Compound	Space group	Method	Remark	Enthalpy of mixing ΔH_mix from the I4/mmm end members Pb3S2Se and Sn3S2Se [meV/atom]
Sn5PbS4Se2	Amm2	MACE-MPA-0 (machine-learned potential)	doubtful: the cell and its end members may not have kept one structure	-0.616